- amorphous InZnO_x (In/Zn = 1/3), Zn atom (bonded to 4 O; 3.21 Å from the defect) at an O vacancy (charge +2; the missing O was bonded to 2 In and 2 Zn; nearest metals In at 1.6 Å, Zn at 2.8 Å, In at 2.8 Å, Zn at 3.2 Å and Zn at 3.2 Å): HSE06 on r2SCAN geometries (remark: such values missed their lab check; a learned potential made the glass; includes a lasting rearrangement of the glass) C_Q(⁶⁷Zn) 13.8 MHz
- Si in place of one Ni atom 0.7 Å below the Ni-terminated δ-Ni2Si(100) surface, axes b < a < c: BEEF-vdW on rescaled rev-vdW-DF2 geometries (remark: the same calculation in rev-vdW-DF2 missed its lab check on pure metals; reference state: run without spin, though it may be magnetic; reference state: a host atom moved far off its site) energy of segregation from the corresponding site 3.8 Å deep to this site (negative if favorable) -0.47 eV
- model SiOCH: methylated a-SiO2, 2.8 Si-CH3 nm⁻², 1.4 OH nm⁻², reaction [CH3O3S]* + Ru(tmm)(CO)3 → [CH3O3S]Ru(tmm)(CO)2* + CO (Ru(tmm)(CO)3 = tricarbonyl(trimethylenemethane)ruthenium) at a full inhibitor layer of methanesulfonic acid (bound by MeSO3H + OH* → CH3SO3* + H2O; 0.7 per nm²), 1.45 nm² cell, gas at 10 Pa: transition-state theory on HSE06-D3(BJ)//r2SCAN+rVV10 (remark: not checked against measurements; an unconfirmed saddle; one patch of a glass that a learned potential made; the slab may have a lower form; with estimated vibrations) log10 of the rate constant from the adsorbed state in s⁻¹ at 250 °C -5.6
- Pd grown pseudomorphically on Cu(100), 3 monolayers: r2SCAN+rVV10 work function (WF) 5.30 eV, d_min(first layer–Cu_sub) 2.64 Å, average Bader charge of the first-layer atoms -0.11 e, layer-resolved Hirshfeld spin moment per atom of the top layer, absolute value 0.00 μB, d-band centre of the outermost atomic layer, referenced to the Fermi energy -2.08 eV
- zincblende indium phosphide (F-43m), Ge on the P site (Ge_P): r2SCAN+rVV10 with HSE06 band edges (remark: a further charge may be stable; this method missed its lab check) highest stable charge q 0.00 e, lower limit of the stable charge states -1 e
- Si(100)-(2×1):H with one H per dimer atom, MoOF4 adsorbed, 1.18 nm² cell, gas at 10 Pa: transition-state theory on HSE06-D3(BJ)//r2SCAN+rVV10 (remark: not checked against measurements; an electron probably moves on adsorption) log₁₀ of the equilibrium fractional surface coverage of the undissociated molecule at 250 °C, reactions excluded -7.8
- wurtzite GaN with Mg on 4.17% of the cation sites and Hf on 4.17% of the cation sites, stress-free, one quasi-random Ga44Mg2Hf2N48 cell, uniform polarization reversal through the layered hexagonal structure: LDA (remark: the same calculation in r2SCAN+rVV10 missed its lab check; real films switch at far lower fields) intrinsic coercive field from max. dE/dP along the path, forward switching 36.4 MV/cm, intrinsic coercive field from the maximum slope of the switching path, backward 35.4 MV/cm
- amorphous InGaZnO4, O atom (neighbours Ga at 1.93 Å (which has 4 O), In at 2.16 Å (5 O), In at 2.17 Å (6 O), In at 2.34 Å (6 O); 2.5 Å from the defect) at an O vacancy (charge 0; the missing O was bonded to 3 In and 1 Ga; nearest metals In at 1.8 Å, In at 2.0 Å, In at 2.2 Å, Ga at 2.4 Å and Ga at 3.3 Å): LAK ΔSCF on r2SCAN geometries (remark: not checked against measurements; a learned potential made the glass) EB(O 1s) − ⟨EB(O 1s, defect-free film)⟩ 0.11 eV
- gaseous Ir(acac)(cod), name: (acetylacetonato)(1,5-cyclooctadiene)iridium: binary-encounter-Bethe (BEB) theory on Hartree-Fock orbitals with an ωB97M-V threshold (remark: not checked against measurements; Hartree-Fock's electronic state may differ from DFT's) rate coefficient for ionization by electron impact (Maxwell–Boltzmann distribution, k_BT_e = 2 eV) 1.6e-15 m³/s, rate coefficient for ionization by electron impact (Maxwell–Boltzmann distribution, k_BT_e = 3 eV) 9.8e-15 m³/s, rate coefficient for ionization by electron impact (Maxwell–Boltzmann distribution, k_BT_e = 5 eV) 5.6e-14 m³/s, rate coefficient for ionization by electron impact (Maxwell–Boltzmann distribution, k_BT_e = 10 eV) 2.7e-13 m³/s
- In-substituted wurtzite AlN (33.3% cation-site substitution), (0001) film at 0% biaxial strain, one quasi-random Al32In16N48 cell, uniform polarization reversal through the layered hexagonal structure: LDA (remark: not checked against measurements) transition-state energy for polarization switching, relative to the initial polar state 513.2 meV per formula unit, energy difference between the reversed and initial states at fixed dopant positions -0.2 meV per formula unit, Ps = ΔP/2 along the c axis 127.8 μC/cm2
- isolated neutral Pd–Te diatomic system, lowest electronic state found, spin-unrestricted: scalar-relativistic PBE0 (remark: unlike r2SCAN's) N↑ − N↓ at 0.5 Å separation 2
- amorphous Al2O3 film surface with an areal OH density of 7.2/nm², Mo(CO)6 adsorbed on a full inhibitor layer of trichloro(propyl)silane (bound by Si(nPr)Cl3 + H* → SiC3H7Cl2* + HCl; 2.7 per nm²), less one molecule per cell,, 1.11 nm² cell, gas at 10 Pa: transition-state theory on ωB97M-V//r2SCAN+rVV10 (remark: not checked against measurements; one patch of a glass that a learned potential made; the slab has a lower form; with estimated vibrations) log₁₀ of the equilibrium fractional surface coverage of the undissociated molecule at 250 °C, reactions excluded -4.7
- YCl3 + Si2H6 → YHCl2 + SiH3SiH2Cl (gas-phase ligand exchange): collision-limit rate theory on ωB97M-V//ωB97X-D3(BJ) (remark: not checked against measurements; no saddle was found, and the real rate may be far lower) log10 of an upper limit on the rate constant (cm³ molecule⁻¹ s⁻¹) at 100 °C in the high-pressure limit -27.9, log10 of an upper limit on the rate constant (cm³ molecule⁻¹ s⁻¹) at 200 °C in the high-pressure limit -23.6, log10 of an upper limit on the rate constant (cm³ molecule⁻¹ s⁻¹) at 300 °C in the high-pressure limit -20.8, log10 of an upper limit on the rate constant (cm³ molecule⁻¹ s⁻¹) at 400 °C in the high-pressure limit -18.8
- tetragonal barium titanate, Ni in an interstitial position (Ni_i), in the growth that favours it most, with chemical potentials relative to the elements of 0 eV for Ni: r2SCAN with HSE06 band edges (remark: the perfect host is probably unstable at 0 K; a lower state may be missing; not checked against measurements) defect formation energy at the valence band maximum (q = +3) -3.18 eV, defect formation energy at the valence band maximum (q = +2) -2.32 eV, defect formation energy at mid-gap 0.99 eV
- non-crystalline In–Ga–Zn oxide with [In]:[Ga]:[Zn] = 1:2:1, O atom (bonded to 1 Ga and 3 Zn at 1.93 to 2.02 Å), defect-free, quenched sample 4: LAK on r2SCAN geometries (remark: such values missed their lab check; a learned potential made the glass) C_Q(¹⁷O) 1.43 MHz
- Pt(111) (clean surface), reaction [C4H9S]* + Hf(NMe2)4 → NMe2* + [C4H9S]Hf(NMe2)3 (Hf(NMe2)4 = tetrakis(dimethylamido)hafnium) at a full inhibitor layer of butanethiol (bound by BuSH → C4H9S* + ½ H2; 5.4 per nm²), 1.67 nm² cell, gas at 10 Pa: transition-state theory on optB88-vdW//r2SCAN+rVV10 (remark: not checked against measurements; a surface atom is drawn up, over an unknown barrier; an inhibitor lifts off the surface, over an unknown barrier; from a constrained structure, not a true saddle; with estimated vibrations) log10 of the rate constant from the adsorbed state in s⁻¹ at 250 °C -23.1
- amorphous In-Ga-Zn oxide (In:Ga:Zn = 1:4:1), O atom (bonded to 2 Ga and 1 Zn at 1.88 to 1.91 Å), defect-free, quenched sample 2: r²SCAN (remark: such values missed their lab check; a learned potential made the glass) C_Q(¹⁷O) 6.19 MHz, ηQ 0.34
- the transition state of the gas-phase ligand exchange ZnCl2 + Si2H6 → ZnHCl + SiH3SiH2Cl, singlet path: ωB97X-D3(BJ) magnitude of the imaginary vibrational frequency 300 cm^-1, d(Zn–Si) of the additional bond between the reactants 2.78 Å, bond order (Mayer) of the additional Zn···Si bonding interaction between the reactants 0.22, sum of Hirshfeld charges on the atoms of the first reactant 0.00 e
- non-crystalline In–Ga–Zn oxide with [In]:[Ga]:[Zn] = 3:2:1, O atom (bonded to 1 In, 2 Ga and 1 Zn; 2.89 Å from the defect) at an O vacancy holding one H (charge -1; as H on metal; the missing O was bonded to 2 In and 2 Ga; nearest metals In at 2.0 Å, In at 2.3 Å, Ga at 2.3 Å, Ga at 2.3 Å and In at 2.9 Å): r²SCAN (remark: not checked against measurements; a learned potential made the glass; it may ionize in a larger cell; metals trap two of the electrons, and in HSE06 such forms are almost never as stable as charge +1; without the cell's charged background, about 0.2 eV higher per unit of positive charge; with the core hole its sign may differ) initial-state O 1s core-level binding energy shift relative to the O average in the defect-free film -0.59 eV, defect-induced initial-state shift in the O 1s binding energy of the same atom 0.00 eV
- heterobilayer with HfSe2 on top of polar CuInP2Se6, √3×√3 on 1×1 cells, rotated by 30°, the polar layer strained to fit, the polar layer's dipole away from HfSe2, which lies on its side without the Cu: HSE06 on r2SCAN+rVV10 geometries (remark: not checked against measurements) calculated Eg 1.3 eV
- slab of AlN(0001) passivated with NH2 on ¾ of its uppermost Al atoms and NH3 on the remaining ¼, after one-for-one replacement of NH2 by Cl to a coverage of 6.0 Cl/nm², reaction NH2(surface) + 1/2 Cl2(g) → Cl(surface) + 1/2 N2(g) + H2(g), 1.00 nm² cell: rev-vdW-DF2//r2SCAN+rVV10 (remark: not checked against measurements; a rebuilt layer, which a real surface needn't reach; the polar slab has an unscreened field) avg. reaction energy, zero to current coverage -0.86 eV
- 3R-molybdenum disulfide (R3m), In on the Mo site (In_Mo): DD-RSH-CAM (remark: this method missed its lab check on levels) E_ZPL (electron capture, initial charge 0) 1.01 eV, Franck-Condon shift dFC for capture of an electron by a center of charge 0 0.06 eV, emission peak energy for radiative electron capture in charge state 0 0.95 eV, emission linewidth at room temperature for electron capture by the 0 charge state 0.13 eV
- a-In-Ga-O (In:Ga = 1:1) containing an H_i defect, 180-atom sample no. 6, Fermi level at the conduction band minimum, against ½H2: DD-PBE0 (remark: a learned potential made the glass; the activation energy is too high, to judge by measurements) ΔEf(min) + ΔEm(long-range) for charge state +1 0.86 eV
- Cl substituting for Al at the Σ11 (113)[1-10] symmetric tilt grain boundary in L12 Al3Sc, 0.9 solute atoms per nm²: r²SCAN shortest chlorine-scandium distance 2.50 Å, shortest chlorine-aluminum distance 3.08 Å, Q_Bader of solute Cl -0.93 e, solute-induced expansion normal to the boundary (relative to the clean boundary) 0.07 Å
- gas-phase dissociation GaH(NMe2) → GaH + NMe2: r2SCAN-D4//ωB97X-D3(BJ) (remark: not checked against measurements) dissociation energy at 0 K 1.69 eV
- aqueous [Ni(C3H4N2)(OH)(H2O)4]⁺ ion, octahedral, triplet, ligand bound by 1 ring N, protonated at ring N; ligand, in any protonation state: imidazole: ωB97M-V/SMD//B3LYP-D4 with no outer waters highest occupied molecular orbital (HOMO) energy -9.238 eV, lowest unoccupied MO energy (orbital may be spatially diffuse) 0.560 eV, implicit solvation energy -305.1 kJ mol⁻¹, electric dipole moment μ (centre-of-mass origin) 7.04 D
- orthorhombic ruthenium silicide Ru2Si (Pnma), free-standing (001) slab, 0.99 nm thick,, 16 atomic layers, both faces Si-terminated and cut 0.24 Å above the next Ru layer, 300 K, current along [010]: PBEsol on rescaled r2SCAN geometries (remark: not checked against measurements) ballistic-limit G/W 9.13 G₀/nm, Sharvin conductance per unit area 0.720 ×10¹⁵ S/m², (G_bal/A)/(G_bal/A)_bulk 0.959, conductivity normalised by its bulk value at the same constant τ 0.845
- amorphous Ga-Zn oxide (Ga:Zn = 5:1), O atom (bonded to 2 Ga and 1 Zn; 2.94 Å from the defect) at an O vacancy holding two H (charge +2; as one H on metal and a hydroxyl; the missing O was bonded to 3 Ga; nearest metals Ga at 1.8 Å, Ga at 1.9 Å, Ga at 2.2 Å, Ga at 3.4 Å and Ga at 3.7 Å): HSE06 on r2SCAN geometries (remark: such values missed their lab check; a learned potential made the glass) C_Q(¹⁷O) 6.13 MHz
- near-interface hydrogen interstitial in SiO2/4H-SiC(1-100), 0.9 Å into the amorphous SiO2 from interface 1, bonded to 1 O at charge +1, bonded to 1 O at charge -1: HISS (remark: one site in one model; a metastable level in HSE06; the H stays a proton, with its electrons on the stack's own atoms; the same calculation in HSE06 missed its lab check) ε(+1/0) − E_VBM, 4H-SiC 1.95 eV, ε(0/-1) − E_VBM, 4H-SiC 2.09 eV
- aqueous cleavage of the Si-C bond of Si(OH)3-CH2NH2 (a cluster model of a low-k film, as made or after a plasma) by HF, 3 further explicit waters, etchant at 1 mol/L, associative path: LC-ωPBE-D3(BJ)/SMD//B3LYP-D4 (remark: this method missed its lab check) ΔG of the reactant complex vs. separated reactants (25 °C) -37.0 kJ mol⁻¹, ΔG of TS1 for Si-F bond formation at 25 °C with respect to the separate reactants -6.5 kJ mol⁻¹, free energy ΔG of the reaction intermediate referenced to infinitely separated reactants (adduct, 25 °C) -25.2 kJ mol⁻¹, G(TS2) − ΣG(isolated reactants) for Si–C bond breaking with H transfer at 25 °C 88.7 kJ mol⁻¹, Gibbs energy ΔG of the post-reactive complex relative to the reactants at infinite separation (25 °C) -124.8 kJ mol⁻¹
- polar Pca2_1 Hf0.5Zr0.5O2(001) slab between the (110) faces of two tungsten electrodes shorted together, 8 cation planes thick, ordered alloy, at +2% biaxial strain, bcc W strained to fit the film, abrupt single-domain model, polarization counted from cubic fluorite, planes counted from the interface that the polarization points away from: r2SCAN+rVV10 (remark: not checked against measurements) out-of-plane polar off-centering of cations relative to anions in cation plane 2 0.29 Å, out-of-plane polar off-centering of cations relative to anions in cation plane 3 0.30 Å, out-of-plane polar off-centering of cations relative to anions in cation plane 4 0.30 Å, out-of-plane polar off-centering of cations relative to anions in cation plane 5 0.31 Å, out-of-plane polar off-centering of cations relative to anions in cation plane 6 0.31 Å, out-of-plane polar off-centering of cations relative to anions in cation plane 7 0.31 Å
- O₂Si-back-bonded Si dangling bond near the SiO2/Si(001) interface of model 2, 0.9 Å into the amorphous SiO2 from interface 1, total charge -1, reaction: Si-H → H in one of that atom's back bonds: HISS (remark: one path at one site in one model; the bonds that change differ from those named; the same calculation in HSE06 missed its lab check) energy of the transition state relative to the neutral passivated site alone and an electron at the conduction edge of Si 2.78 eV